First-principles data

Task: estimate the r2SCAN+rVV10 and r2SCAN result for C12H24Br2CaN6O7 (C2) (remark: signs depend on the cell's orientation).
Answer: piezoelectric coefficient e34 0.02 C/m² and piezoelectric coefficient e36 -0.03 C/m²

Q: What does DFT-r2SCAN give for Dy3WO6(BO3) (P63) (remark: signs depend on the cell's orientation)?
A: The piezoelectric coefficient e14 is -0.25 C/m², the piezoelectric coefficient e15 is 0.66 C/m², the piezoelectric coefficient e31 is 0.29 C/m² and the piezoelectric coefficient e33 is 0.42 C/m².

Q: What does DFT-r2SCAN give for YZrO3 (C2) (remark: signs depend on the cell's orientation)?
A: The piezoelectric coefficient e14 is 0.07 C/m², the piezoelectric coefficient e16 is 0.14 C/m², the piezoelectric coefficient e21 is 0.16 C/m², the piezoelectric coefficient e22 is 0.29 C/m², the piezoelectric coefficient e23 is 0.29 C/m² and the piezoelectric coefficient e25 is 0.17 C/m².

Q: What does r2SCAN+rVV10 and r2SCAN give for Zn2GeTe4 (I-42m) (remark: signs depend on the cell's orientation)?
A: The piezoelectric coefficient e14 is -0.05 C/m² and the piezoelectric coefficient e36 is -0.05 C/m².

Q: What does DFT-r2SCAN give for Sr2As6O11 (P1) (remark: signs depend on the cell's orientation)?
A: The piezoelectric coefficient e31 is 0.01 C/m², the piezoelectric coefficient e32 is -0.33 C/m², the piezoelectric coefficient e33 is -0.01 C/m², the piezoelectric coefficient e34 is -0.03 C/m², the piezoelectric coefficient e35 is 0.00 C/m² and the piezoelectric coefficient e36 is 0.12 C/m².

Q: What does DFT-r2SCAN give for half-Heusler TiIrAs (F-43m) (remark: signs depend on the cell's orientation)?
A: The piezoelectric coefficient e14 is -0.41 C/m².

Task: estimate the r2SCAN+U and HSE06 result for MgInCrO4 (P4122) (remark: signs depend on the cell's orientation).
Answer: piezoelectric coefficient e14 -0.03 C/m²

Q: What does DFT-r2SCAN give for Ba5Bi2O10 (Cc) (remark: signs depend on the cell's orientation)?
A: The piezoelectric coefficient e11 is 0.14 C/m², the piezoelectric coefficient e12 is 0.27 C/m², the piezoelectric coefficient e13 is 0.28 C/m², the piezoelectric coefficient e15 is 0.11 C/m², the piezoelectric coefficient e24 is 0.01 C/m² and the piezoelectric coefficient e26 is 0.19 C/m².

Q: What does DFT-r2SCAN give for La2Hf2O7 (P21) (remark: signs depend on the cell's orientation)?
A: The piezoelectric coefficient e14 is -0.06 C/m², the piezoelectric coefficient e16 is -0.03 C/m², the piezoelectric coefficient e21 is -0.87 C/m², the piezoelectric coefficient e22 is -0.66 C/m², the piezoelectric coefficient e23 is -0.93 C/m² and the piezoelectric coefficient e25 is 0.00 C/m².

Q: What does r2SCAN+rVV10 and r2SCAN give for half-Heusler LiMgBi (remark: signs depend on the cell's orientation)?
A: The piezoelectric coefficient e14 is 0.03 C/m².

Task: estimate the r2SCAN+rVV10 and r2SCAN result for Zn2Sn2As3P (C2) (remark: signs depend on the cell's orientation).
Answer: piezoelectric coefficient e14 -0.02 C/m², piezoelectric coefficient e16 0.04 C/m², piezoelectric coefficient e21 0.07 C/m², piezoelectric coefficient e22 0.02 C/m², piezoelectric coefficient e23 0.01 C/m² and piezoelectric coefficient e25 -0.04 C/m²

Q: What does r2SCAN+rVV10 and r2SCAN give for K3AsS3 (P213) (remark: signs depend on the cell's orientation)?
A: The piezoelectric coefficient e14 is 0.01 C/m².

Task: estimate the DFT-r2SCAN result for Mg4CdS5 (P3m1) (remark: signs depend on the cell's orientation).
Answer: piezoelectric coefficient e15 0.19 C/m², piezoelectric coefficient e22 -0.02 C/m², piezoelectric coefficient e31 0.25 C/m² and piezoelectric coefficient e33 -0.59 C/m²

Task: estimate the DFT-r2SCAN result for Hf2(PO4)2(SO4) (Cc) (remark: signs depend on the cell's orientation).
Answer: piezoelectric coefficient e11 0.13 C/m², piezoelectric coefficient e12 0.05 C/m², piezoelectric coefficient e13 0.04 C/m², piezoelectric coefficient e15 -0.04 C/m², piezoelectric coefficient e24 0.07 C/m² and piezoelectric coefficient e26 0.03 C/m²

Q: What does r2SCAN+rVV10 and r2SCAN give for Ag4TiTe4 (I-42m) (remark: signs depend on the cell's orientation)?
A: The piezoelectric coefficient e14 is -0.21 C/m² and the piezoelectric coefficient e36 is -0.10 C/m².

Task: estimate the DFT-r2SCAN result for Mg2ZnTeO6 (R3) (remark: signs depend on the cell's orientation).
Answer: piezoelectric coefficient e11 -0.27 C/m², piezoelectric coefficient e14 0.12 C/m², piezoelectric coefficient e15 0.44 C/m², piezoelectric coefficient e22 0.26 C/m², piezoelectric coefficient e31 0.57 C/m² and piezoelectric coefficient e33 1.05 C/m²